crystal & space group & system & theory & remark & axial ⁹¹Zr hyperfine coupling b (A∥ = a + 2b) [MHz] \\
\hline
monoclinic ZrO2 & P21/c & Pd substitutional on Zr, charge +1, spin 1/2, about C1 symmetry, nucleus: Zr with 7 O at 2.04 to 2.30 Å, 4.78 Å from the atom with the most spin & DD-PBE0 on HSE06 geometries & hardly checked against measurements for such a metal; a lower, rearranged state exists; the isotropic part lacks core polarization & -0.60 \\
HfZrO4 & Pc & La on Hf's site next to Y on Hf's site, polar orthorhombic phase, Hf and Zr in alternate (001) planes, charge -1, spin 1/2, about C1 symmetry, nucleus: Zr with 7 O at 2.04 to 2.30 Å, 4.04 Å from the atom with the most spin & PBEsol on HSE06 geometries & this charge is never the stable one; the isotropic part lacks core polarization & -5.81 \\